Simulation summary

Q: What does PBEsol give for the (010) surface of AuGaO3 (Cc) (12.5 Å film)?
A: The calculated Eg^dir is 1.425 eV.

Task: estimate the PET-OMat-S (machine-learned potential) result for an isolated sheet of BiSbTeSe₂.
Answer: heat of formation -0.26 eV atom⁻¹